{"formula": "α-cristobalite SiO2(101) with 4.9 Q³ silanols/nm²", "case": "O atom (in C3H9O3Si; bonded to H and O; accepting an H bond from O, donating an H bond to O) of the adsorbed product of the step O-SiMe3* + O3 → O-SiMe2(CH2-OOOH)* (earlier: SiMe3(NMe2) binds at O-H and loses NMe2 as HNMe2), adsorbed at an areal density of 0.61/nm²", "xc": "HSE06 ΔSCF on r2SCAN+rVV10 geometries", "remark": "its lab check passed, but had no case like this; the product may have lower forms; less sure, as electrons probably drifted into a level that the hole pulls down", "core-level O 1s binding energy (from the vacuum level of the adsorbate-free surface, calibrated to one measured line) [eV]": 539.89, "core-level O 1s binding-energy shift (relative to the substrate's own line) [eV]": 1.94}
{"formula": "hydroxyl-covered monoclinic HfO2(-111) with OH densities of 2.3 nm⁻² (terminal) and 2.3 nm⁻² (bridging)", "case": "surface O atom (bonded to 3 Hf, and to Si of the adsorbate; 1.0 Å below the adsorbate-free surface's top heavy atom) beside intact adsorbed Si2Cl6, adsorbed at an areal density of 0.76/nm²", "xc": "r2SCAN ΔSCF on r2SCAN+rVV10 geometries", "remark": "its lab check passed, but had no case like this; partly dissociated, with a bond stretched by over 18%; at best metastable, as a reacted form is lower", "core-level O 1s binding energy (from the vacuum level of the adsorbate-free surface, calibrated to one measured line) [eV]": 536.04, "core-level O 1s binding-energy shift (relative to the substrate's own line) [eV]": 0.83, "initial-state part of the O 1s shift (relative to the substrate's own line) [eV]": 0.50, "final-state (screening) part of the O 1s shift (relative to the substrate's own line) [eV]": 0.33}